Relaxed structures from a DFT study of a Si vacancy near the interface of SiO2 on Si(001) (model 3)

They can include metastable forms and reference structures, such as a clean host or a free molecule. Learned potentials proposed many of the starting structures, and made any amorphous part.

A periodic cell (H6O69Si132, charge +2), relaxed in HSE06:
207
Lattice="10.8886 0 0 0 10.8886 0 0.5359 0.1607 30.0152" pbc="T T T"
O 8.374 2.647 0.239
O 2.812 8.123 0.155
Si 4.208 8.847 0.368
Si 4.299 4.095 0.629
Si 1.605 7.027 0.62
Si 7.28 1.53 0.747
Si 7.56 7.333 0.712
Si 9.204 9.123 0.731
Si 9.565 3.645 0.779
H 2.883 0.965 1.148
Si 1.437 0.624 1.337
Si 2.793 5.401 1.885
Si 8.422 5.45 1.918
Si 5.703 2.805 1.983
Si 5.691 8.08 2.011
Si 0.074 8.186 1.976
Si 8.328 10.848 2.092
Si 0.172 2.482 2.168
Si 1.345 9.772 3.126
Si 1.459 4.081 3.327
Si 4.163 6.784 3.274
Si 6.982 4.228 3.359
Si 9.702 6.777 3.369
Si 6.867 9.596 3.392
Si 9.596 1.323 3.534
Si 4.489 1.678 3.604
Si 2.816 8.333 4.49
Si 2.797 2.771 4.739
Si 8.262 2.807 4.739
Si 0.152 5.451 4.735
Si 5.542 5.505 4.703
Si 8.269 8.159 4.678
Si 0.092 10.866 4.792
Si 5.551 10.904 4.797
Si 1.517 6.915 5.967
Si 1.465 1.362 6.099
Si 6.927 1.456 6.116
Si 4.231 4.135 6.087
Si 9.668 4.11 6.099
Si 6.912 6.843 6.077
Si 4.132 9.543 6.056
Si 9.61 9.504 6.095
Si 2.838 5.535 7.39
Si 8.282 5.466 7.424
Si 5.535 8.208 7.416
Si 11.01 8.166 7.408
Si 2.821 10.908 7.447
Si 8.281 10.915 7.438
Si 11.009 2.74 7.454
Si 5.549 2.769 7.465
Si 4.181 1.398 8.783
Si 9.639 1.387 8.82
Si 1.495 4.132 8.762
Si 6.938 4.12 8.811
Si 4.209 6.843 8.805
Si 9.66 6.812 8.774
Si 1.453 9.538 8.789
Si 6.887 9.58 8.785
Si 5.533 0.067 10.145
Si 2.855 2.775 10.14
Si 11.014 5.452 10.134
Si 8.276 8.183 10.09
Si 8.277 2.75 10.184
Si 5.58 5.479 10.159
Si 2.824 8.203 10.16
Si 11.002 10.898 10.161
Si 1.505 1.388 11.486
Si 6.864 1.419 11.536
Si 4.234 4.114 11.521
Si 9.669 4.112 11.524
Si 1.49 6.791 11.504
Si 6.954 6.843 11.505
Si 9.61 9.517 11.474
Si 4.179 9.605 11.504
Si 11.05 2.732 12.836
Si 10.951 8.113 12.812
Si 5.572 8.242 12.793
Si 8.203 10.861 12.791
Si 2.9 5.475 12.876
Si 8.312 5.479 12.89
Si 2.838 10.951 12.917
Si 5.551 2.798 12.969
Si 9.594 1.334 14.039
Si 1.43 9.461 14.107
Si 1.557 4.073 14.204
Si 4.28 6.912 14.187
Si 6.878 9.541 14.236
Si 6.962 4.187 14.319
Si 9.652 6.811 14.306
Si 4.193 1.429 14.36
Si 10.873 10.771 15.362
Si 8.377 2.7 15.493
Si 2.824 8.203 15.5
Si 11.097 5.409 15.556
Si 5.762 5.782 15.635
Si 8.245 8.204 15.62
Si 3.03 2.987 15.741
Si 5.574 10.92 15.652
O 1.041 0.898 16.089
Si 10.105 3.666 16.749
Si 4.212 4.643 16.849
Si 7.262 1.179 16.889
Si 1.788 6.584 16.854
Si 4.013 9.65 16.888
Si 9.389 9.772 16.876
Si 0.806 2.02 17.234
O 2.32 2.619 17.221
Si 6.909 7.149 17.25
O 3.007 5.628 17.382
O 8.339 10.931 17.385
H 3.094 10.59 17.582
O 5.014 4.032 18.12
H 9.68 4.068 18.099
O 6.748 2.031 18.176
O 1.064 7.235 18.15
O 9.983 9.009 18.193
Si 5.395 8.566 18.396
O 11.177 1.24 18.55
Si 6.309 3.428 18.863
O 7.551 4.478 18.88
O 9.563 6.459 18.917
Si 10.618 7.698 18.919
Si 7.997 6.033 19.122
O 6.016 9.837 19.249
O 4.806 7.536 19.537
Si 10.938 1.243 20.147
O 5.857 3.135 20.366
O 11.06 8.14 20.407
O 9.36 1.193 20.556
O 0.708 2.607 20.666
O 7.759 6.314 20.717
Si 5.694 10.409 20.738
O 0.719 10.773 20.741
O 4.706 0.793 20.768
O 3.294 2.957 21.045
Si 4.613 7.674 21.146
Si 4.758 2.341 21.235
O 1.628 4.958 21.432
Si 10.955 9.43 21.373
O 7.075 10.899 21.397
O 3.095 7.25 21.494
Si 1.813 3.337 21.575
O 4.965 9.206 21.552
O 9.378 9.697 21.634
Si 8.634 0.241 21.657
O 5.58 6.699 21.989
Si 7.068 6.11 22.172
Si 2.389 6.064 22.329
O 7.036 4.555 22.645
O 5.286 2.51 22.761
O 0.79 9.132 22.778
O 8.814 0.897 23.122
O 1.535 2.798 23.068
O 3.539 5.228 23.109
O 7.788 6.945 23.367
O 1.435 6.696 23.465
Si 6.272 3.483 23.594
H 2.019 3.176 23.804
Si 0.715 8.048 23.963
O 10.096 7.672 24.331
Si 8.128 1.179 24.541
O 7.284 2.554 24.451
Si 3.977 5.066 24.635
O 5.399 4.321 24.678
Si 8.63 7.195 24.719
O 7.174 10.8 24.945
O 2.813 4.139 25.292
O 1.399 8.653 25.286
O 4.079 6.506 25.351
O 8.707 5.804 25.574
O 9.296 1.355 25.66
O 8.002 8.368 25.669
O 5.48 8.758 25.716
H 2.944 10.588 25.826
Si 6.9 9.527 25.9
O 0.721 2.72 26.071
Si 4.566 7.609 26.409
Si 2.227 9.449 26.408
Si 2 3.569 26.551
Si 10.189 2.218 26.681
O 9.364 3.577 27.042
Si 8.931 5.143 27.024
O 3.298 8.384 27.053
O 2.989 2.592 27.38
O 6.877 10.164 27.42
O 5.201 4.087 27.478
O 1.586 4.831 27.471
O 5.382 6.796 27.576
O 1.243 10.002 27.578
O 10.101 5.993 27.798
O 5.242 1.414 27.857
O 7.545 5.267 27.853
O 10.567 1.265 27.963
Si 4.42 2.793 28.073
Si 5.968 5.379 28.105
Si 6.136 0.227 28.473
Si 0.565 5.484 28.521
Si 11.267 10.844 28.635
O 1.355 6.667 29.304
H 7.675 7.295 29.322
O 10.11 9.876 29.258
O 5.111 10.129 29.334
O 7.188 0.9 29.484
O 4.176 3.128 29.65
O 11.02 4.342 29.578
O 5.692 5.312 29.718
O 1.344 0.349 29.901

A periodic cell (H6O69Si132, charge -1, net moment 1 μB), relaxed in HSE06:
207
Lattice="10.8886 0 0 0 10.8886 0 0.5359 0.1607 30.0152" pbc="T T T"
O 2.848 8.075 0.211
O 8.35 2.601 0.301
H 2.64 1.642 0.548
Si 4.386 4.067 0.656
Si 1.681 7.014 0.709
Si 7.269 1.472 0.831
Si 7.61 7.328 0.789
Si 3.957 9.17 0.771
Si 9.504 3.638 0.861
Si 9.291 9.074 0.887
Si 1.471 0.93 1.071
Si 2.857 5.344 1.917
Si 8.357 5.398 1.965
Si 5.701 8.111 1.951
Si 5.625 2.647 2.059
Si 0.14 2.492 2.208
Si 0.191 8.115 2.167
Si 8.329 10.785 2.186
Si 2.807 10.427 2.435
Si 4.362 6.643 3.201
Si 4.207 1.248 3.398
Si 1.506 4.029 3.37
Si 6.982 4.055 3.376
Si 9.68 6.685 3.398
Si 6.84 9.521 3.473
Si 9.722 1.165 3.575
Si 1.589 9.008 3.964
Si 2.865 2.677 4.723
Si 5.611 5.413 4.736
Si 8.288 8.122 4.715
Si 8.341 2.674 4.767
Si 0.172 5.415 4.756
Si 0.212 10.711 4.919
Si 5.516 10.858 4.865
Si 1.493 7.095 5.764
Si 4.019 9.415 5.94
Si 1.515 1.341 6.144
Si 6.903 1.399 6.109
Si 4.19 4.11 6.06
Si 9.679 4.068 6.101
Si 6.912 6.824 6.107
Si 9.563 9.504 6.169
Si 2.847 5.656 7.248
Si 5.551 2.776 7.447
Si 8.302 5.45 7.425
Si 0.133 8.171 7.4
Si 5.51 8.258 7.376
Si 2.914 10.871 7.432
Si 8.25 0.049 7.48
Si 0.146 2.731 7.461
Si 1.521 4.205 8.682
Si 4.196 1.406 8.779
Si 9.655 1.383 8.828
Si 6.94 4.11 8.799
Si 9.681 6.804 8.765
Si 4.214 6.868 8.76
Si 1.482 9.554 8.764
Si 6.881 9.563 8.791
Si 5.539 0.07 10.143
Si 2.867 2.822 10.089
Si 5.576 5.488 10.124
Si 11.035 5.453 10.119
Si 2.831 8.206 10.139
Si 8.292 8.184 10.078
Si 8.282 2.75 10.18
Si 11.025 10.895 10.152
Si 1.519 1.418 11.448
Si 6.872 1.415 11.534
Si 4.237 4.128 11.501
Si 9.677 4.118 11.507
Si 1.499 6.8 11.492
Si 6.953 6.847 11.48
Si 9.624 9.518 11.463
Si 4.174 9.615 11.491
Si 11.055 2.736 12.817
Si 10.956 8.117 12.803
Si 5.571 8.249 12.774
Si 8.216 10.858 12.787
Si 2.839 0.086 12.895
Si 2.906 5.482 12.865
Si 8.311 5.485 12.87
Si 5.546 2.801 12.953
Si 9.604 1.338 14.031
Si 1.427 9.481 14.09
Si 1.557 4.077 14.188
Si 4.278 6.923 14.175
Si 6.873 9.542 14.223
Si 6.959 4.19 14.296
Si 9.647 6.819 14.29
Si 4.185 1.436 14.353
Si 10.868 10.772 15.358
Si 8.367 2.701 15.475
Si 11.092 5.414 15.535
Si 2.813 8.213 15.484
Si 5.755 5.778 15.621
Si 8.232 8.199 15.615
Si 5.57 10.923 15.641
Si 3.017 2.992 15.735
O 1.03 0.87 16.138
Si 10.091 3.677 16.725
Si 4.199 4.65 16.828
Si 1.777 6.588 16.835
Si 7.256 1.18 16.874
Si 4.007 9.647 16.875
Si 9.373 9.77 16.857
Si 0.786 2.036 17.23
O 2.301 2.631 17.225
Si 6.898 7.137 17.245
O 3.001 5.641 17.378
O 8.332 10.934 17.389
H 3.105 10.579 17.604
O 5.001 4.042 18.112
H 9.673 4.077 18.081
O 1.044 7.224 18.144
O 6.739 2.033 18.171
O 9.967 9.01 18.188
Si 5.375 8.545 18.378
O 11.139 1.297 18.569
Si 6.29 3.427 18.85
O 7.536 4.473 18.904
O 9.541 6.464 18.945
Si 10.601 7.699 18.906
Si 7.971 6.034 19.133
O 5.992 9.818 19.241
O 4.784 7.527 19.538
Si 10.893 1.267 20.158
O 5.817 3.126 20.35
O 11.051 8.15 20.393
O 9.318 1.208 20.579
O 4.664 0.785 20.738
O 0.658 2.617 20.718
O 7.732 6.302 20.737
Si 5.654 10.402 20.716
O 0.679 10.79 20.727
O 3.25 2.944 21.035
Si 4.586 7.671 21.143
Si 4.718 2.332 21.214
O 1.605 4.964 21.425
Si 10.925 9.44 21.355
O 7.032 10.895 21.376
O 3.066 7.254 21.493
O 4.924 9.209 21.542
Si 1.786 3.346 21.597
O 9.341 9.693 21.599
Si 8.587 0.232 21.658
O 5.555 6.709 21.999
Si 7.038 6.105 22.195
Si 2.344 6.079 22.332
O 5.24 2.491 22.739
O 6.977 4.547 22.658
O 0.764 9.164 22.758
O 8.735 0.847 23.135
O 1.529 2.827 23.098
O 3.481 5.252 23.13
O 1.344 6.713 23.421
O 7.766 6.926 23.39
Si 6.208 3.464 23.598
H 1.955 3.249 23.849
Si 0.677 8.083 23.952
O 10.042 7.77 24.311
O 7.217 2.524 24.438
Si 8.08 1.161 24.57
O 5.313 4.287 24.664
Si 3.912 5.075 24.665
Si 8.611 7.211 24.747
O 7.153 10.792 25.043
O 1.419 8.657 25.243
O 2.715 4.184 25.304
O 4.054 6.51 25.364
O 9.303 1.406 25.594
O 8.783 5.818 25.567
O 7.951 8.352 25.702
O 5.434 8.75 25.749
H 2.921 10.57 25.905
Si 6.851 9.511 26.001
O 0.748 2.669 26.177
Si 2.185 9.422 26.444
Si 4.539 7.592 26.464
Si 2.032 3.538 26.623
Si 10.164 2.202 26.701
O 9.362 3.581 27.021
Si 8.998 5.165 27.039
O 3.24 8.34 27.072
O 3.135 2.577 27.293
O 5.35 4.077 27.43
O 1.115 9.944 27.533
O 6.813 10.082 27.522
O 1.653 4.75 27.609
O 5.384 6.76 27.573
O 7.616 5.35 27.842
O 10.21 5.974 27.769
O 10.403 1.163 27.924
O 5.347 1.397 27.871
Si 4.551 2.791 28.036
Si 6.037 5.38 28.134
Si 6.101 0.163 28.619
Si 0.604 5.449 28.623
Si 11.167 10.789 28.632
O 1.378 6.627 29.403
H 7.845 7.321 29.362
O 10.128 9.782 29.358
O 7.243 0.819 29.542
O 5.032 10.208 29.494
O 4.27 3.199 29.565
O 10.947 4.31 29.616
O 5.802 5.279 29.736
O 1.269 0.447 29.77

A periodic cell (H6O69Si132), relaxed in HSE06:
207
Lattice="10.8886 0 0 0 10.8886 0 0.5359 0.1607 30.0152" pbc="T T T"
O 2.882 8.144 0.169
O 8.333 2.703 0.278
H 3.361 1.123 0.536
Si 9.021 9.087 0.634
Si 4.075 9.195 0.62
Si 4.264 4.189 0.664
Si 1.623 7.202 0.655
Si 7.222 1.595 0.79
Si 7.455 7.271 0.759
Si 9.555 3.641 0.857
Si 0.862 0.113 1.404
Si 3.172 0.193 1.681
Si 2.728 5.475 1.94
Si 0.073 8.601 1.853
Si 5.646 2.845 2.034
Si 8.508 5.514 1.989
Si 5.615 8.094 2.005
Si 8.247 10.821 2.095
Si 0.102 2.326 2.175
Si 1.456 3.982 3.303
Si 4.098 6.847 3.34
Si 9.828 6.99 3.341
Si 4.287 1.41 3.363
Si 7.028 4.207 3.366
Si 6.831 9.531 3.432
Si 9.661 1.109 3.584
Si 2.863 2.719 4.708
Si 0.175 5.46 4.673
Si 5.545 5.498 4.736
Si 8.301 8.182 4.712
Si 2.699 8.336 4.716
Si 5.545 0.031 4.786
Si 8.301 2.7 4.772
Si 0.333 10.629 4.806
Si 1.515 1.326 6.08
Si 6.926 1.38 6.13
Si 4.224 4.085 6.076
Si 9.683 4.103 6.056
Si 1.52 6.81 6.07
Si 6.94 6.83 6.085
Si 4.165 9.549 6.101
Si 9.68 9.475 6.13
Si 0.146 2.723 7.42
Si 8.302 5.435 7.426
Si 2.889 5.461 7.444
Si 5.571 8.192 7.439
Si 5.57 2.741 7.466
Si 11.015 8.101 7.471
Si 2.853 10.906 7.488
Si 8.323 10.905 7.454
Si 4.213 1.387 8.813
Si 9.674 1.379 8.818
Si 1.517 4.077 8.785
Si 6.953 4.091 8.81
Si 4.235 6.825 8.822
Si 9.66 6.762 8.816
Si 1.478 9.512 8.802
Si 6.932 9.554 8.803
Si 8.291 8.15 10.123
Si 2.876 2.74 10.174
Si 8.302 2.733 10.188
Si 11.037 5.41 10.154
Si 5.608 5.457 10.171
Si 2.851 8.184 10.176
Si 5.566 10.933 10.157
Si 11.027 10.88 10.167
Si 1.525 1.354 11.511
Si 6.89 1.401 11.545
Si 4.252 4.098 11.534
Si 9.686 4.085 11.544
Si 1.509 6.768 11.511
Si 6.966 6.817 11.533
Si 9.631 9.501 11.482
Si 4.201 9.589 11.517
Si 10.969 8.093 12.818
Si 5.583 8.223 12.811
Si 8.222 10.84 12.802
Si 11.066 2.706 12.853
Si 2.918 5.457 12.888
Si 8.331 5.457 12.911
Si 2.861 10.928 12.939
Si 5.571 2.78 12.978
Si 9.605 1.314 14.054
Si 1.442 9.439 14.119
Si 1.57 4.057 14.213
Si 4.286 6.897 14.203
Si 6.889 9.526 14.247
Si 6.974 4.169 14.333
Si 9.667 6.8 14.317
Si 4.209 1.415 14.37
Si 10.888 10.755 15.369
Si 8.386 2.681 15.506
Si 2.825 8.183 15.517
Si 11.111 5.399 15.565
Si 5.772 5.768 15.649
Si 8.257 8.192 15.632
Si 3.049 2.979 15.744
Si 5.589 10.908 15.665
O 1.061 0.883 16.091
Si 10.114 3.658 16.751
Si 7.275 1.164 16.905
Si 4.221 4.634 16.855
Si 1.794 6.566 16.876
Si 4.016 9.638 16.886
Si 9.401 9.761 16.879
Si 0.822 2.018 17.22
O 2.337 2.61 17.228
Si 6.916 7.138 17.26
O 3.016 5.612 17.407
O 8.352 10.916 17.407
H 3.104 10.573 17.599
O 5.022 4.016 18.128
H 9.698 4.047 18.11
O 6.763 2.018 18.197
O 1.065 7.206 18.181
O 9.992 8.993 18.199
Si 5.389 8.552 18.391
O 11.19 1.242 18.538
Si 6.315 3.415 18.874
O 7.555 4.468 18.911
Si 10.615 7.685 18.933
O 9.557 6.449 18.951
Si 7.986 6.029 19.143
O 5.997 9.832 19.241
O 4.796 7.531 19.54
Si 10.922 1.252 20.125
O 5.846 3.121 20.374
O 11.04 8.147 20.42
O 9.337 1.198 20.497
O 0.678 2.613 20.669
O 7.734 6.32 20.736
Si 5.668 10.412 20.724
O 0.702 10.787 20.726
O 4.676 0.792 20.759
O 3.264 2.951 21.012
Si 4.59 7.681 21.146
Si 4.726 2.341 21.229
O 1.621 4.968 21.375
Si 10.934 9.451 21.368
O 7.052 10.911 21.364
O 3.066 7.27 21.484
O 4.942 9.215 21.545
Si 8.608 0.274 21.621
Si 1.794 3.352 21.558
O 9.358 9.731 21.629
O 5.551 6.712 21.999
Si 7.037 6.119 22.192
Si 2.343 6.079 22.301
O 6.981 4.56 22.644
O 5.22 2.526 22.76
O 0.78 9.171 22.766
O 8.771 0.991 23.051
O 1.524 2.844 23.062
O 3.474 5.259 23.114
O 1.321 6.692 23.38
O 7.755 6.939 23.392
Si 6.201 3.503 23.601
H 1.962 3.261 23.807
Si 0.674 8.063 23.93
O 10.04 7.76 24.294
O 7.211 2.569 24.442
Si 8.094 1.216 24.492
Si 3.922 5.135 24.65
O 5.329 4.354 24.668
Si 8.603 7.236 24.741
O 7.179 10.801 24.848
O 1.425 8.604 25.229
O 2.744 4.245 25.323
O 4.067 6.596 25.303
O 9.293 1.431 25.555
O 8.753 5.863 25.602
O 7.957 8.405 25.669
O 5.449 8.838 25.766
Si 6.883 9.598 25.902
H 2.834 10.607 25.868
O 0.701 2.782 26.102
Si 4.541 7.66 26.428
Si 2.148 9.428 26.409
Si 10.146 2.257 26.645
Si 1.979 3.628 26.603
O 9.321 3.606 27.019
Si 8.932 5.182 27.06
O 3.242 8.397 27.054
O 6.932 10.341 27.346
O 2.998 2.632 27.356
O 5.225 4.088 27.486
O 5.356 6.79 27.532
O 1.039 9.912 27.483
O 1.582 4.867 27.555
O 7.53 5.312 27.838
O 10.443 1.232 27.87
O 10.103 5.992 27.863
O 5.188 1.429 27.98
Si 4.401 2.832 28.12
Si 5.953 5.403 28.119
Si 6.14 0.228 28.524
Si 11.057 10.768 28.539
Si 0.567 5.515 28.628
O 9.856 9.839 29.126
O 5.279 9.971 29.273
O 1.33 6.724 29.39
H 7.6 7.177 29.374
O 7.2 0.943 29.506
O 4.077 3.291 29.645
O 11.028 4.349 29.657
O 5.691 5.355 29.724
O 1.133 0.27 29.784
